Simulation summary

rhombohedral Bi2Se3 [R-3m] by DD-r2SCANH -> computed largest energy gap near the Fermi level 0.914 eV, computed energy of the lowest unoccupied state relative to the highest occupied state 0.914 eV [measured: band gap 0.27 eV (tetradymite, 298 K)]